compound	symmetry	system	functional	remark	result
K<sub>2</sub>InBiBr<sub>6</sub>	#146	arsenic substituting for bismuth, site fraction 1/4	DFT-r2SCAN	-	unit cell dimension a 8.010 Å; c 20.63 Å; doped-site bond distance d<sub>avg</sub>, averaged over the 6 nearest neighbours 2.693 Å; per-atom volume change ΔV/V<sub>0</sub> -2.272 %
Pd<sub>6</sub>AgAl<sub>2</sub>	#69	-	vdW-DF-cx	doubtful: it includes the strain energy of another functional's geometry	ΔH<sub>f</sub> -0.52 eV per atom